rhombohedral ordered AlAs0.125P0.375Sb0.5 (R3m) | rSCAN (remark: doubtful: it includes the strain energy of another functional's geometry) | energy of formation: -0.42 eV/atom
Tl3NS3 (R3m) | PBEsol (remark: doubtful: it includes the strain energy of another functional's geometry) | energy of formation: 0.09 eV/atom
trigonal AlGeKO4 (P31c) | MACE-MPA-0+D3(BJ) (machine-learned potential) | energy of formation: -2.47 eV/atom
monoclinic ordered Sb2S1.5Te1.5 (Cm), 2D sheet, 1L | vdW-DF-C09 (remark: doubtful: it includes the strain energy of another functional's geometry) | energy of formation: -0.15 eV/atom
hexagonal Co3GeSi2Ti3 (P-62m) | r2SCAN | energy of formation: -0.67 eV/atom
orthorhombic CoAuSi2 (cobalt gold silicide) (Pmn21) | BLYP (remark: doubtful: it includes the strain energy of another functional's geometry) | energy of formation: 0.08 eV/atom
hexagonal NbCu intermetallic (P63/mmc) | PBEsol | energy of formation: 0.58 eV/atom
monoclinic ordered Si2.5Ge0.5N4 (Pm) | PBEsol | energy of formation: -1.03 eV/atom
monoclinic ordered InSe0.5S0.5 (C2/m) | MACE-MPA-0 (machine-learned potential) (remark: doubtful: it includes the strain energy of another functional's geometry) | energy of formation: -0.46 eV/atom
tetragonal Ru2Al3 intermetallic (I4/mmm) | PET-OMat-S (machine-learned potential) | energy of formation: -0.68 eV/atom
alpha-tin monoxide (P4/nmm) | SevenNet-l3i5 (machine-learned potential) (remark: doubtful: it includes the strain energy of another functional's geometry) | energy of formation: -1.27 eV/atom; vs experimental value: formation enthalpy = -285.8 kJ/mol (298 K)
monoclinic MoReS2Sb (Pm) | PBE | energy of formation: -0.36 eV/atom
zinc-blende ZnSe (F-43m) | revPBE (remark: doubtful: it includes the strain energy of another functional's geometry) | energy of formation: -0.62 eV/atom; vs experimental value: formation enthalpy = -163.2 kJ/mol (zincblende, 300 K)
cubic BiCa6N2Sb (Fm-3m) | PBEsol (remark: doubtful: it includes the strain energy of another functional's geometry) | energy of formation: -1.15 eV/atom
ordered Sn0.5Ge0.5Sb2Te2Se2, 2D sheet | PBEsol | energy of formation: -0.17 eV/atom
monoclinic Pd8SnPb3Ge4 (palladium tin lead germanide) (Cm) | PET-OMAD-S (machine-learned potential) | energy of formation: -0.43 eV/atom
rhombohedral PTe2TiZr (R3m), 2D sheet, 1L | MACE-MPA-0 (machine-learned potential) (remark: doubtful: it includes the strain energy of another functional's geometry) | energy of formation: -1.04 eV/atom
purple plague (Al2Au) | LDA (remark: doubtful: it includes the strain energy of another functional's geometry) | energy of formation: -0.49 eV/atom; vs experimental value: formation enthalpy = -30.2 kcal/mol, or -0.437 eV/atom (298 K)
orthorhombic Cd3SSe2 (Immm) | PET-MAD-S 1.6 (machine-learned potential) | energy of formation: -0.68 eV/atom
monoclinic C5Ge2Si5 (Cm) | r2SCAN | energy of formation: 0.54 eV/atom
rhombohedral ordered YSc0.5Ga0.5N2 (R3m) | PBE (remark: doubtful: it includes the strain energy of another functional's geometry) | energy of formation: -1.30 eV/atom
Pb4Hf3ZrS12 (Pm) | PET-OMAD-S+D3(BJ) (machine-learned potential) | energy of formation: -1.29 eV/atom
monoclinic ordered Zr0.5Ti0.5SeTe (Pm), 2D sheet, 1L | LDA | energy of formation: -0.97 eV/atom
BiSbTe3 (R3m), sheet, 1 layer | vdW-DF (remark: doubtful: it includes the strain energy of another functional's geometry) | energy of formation: -0.08 eV/atom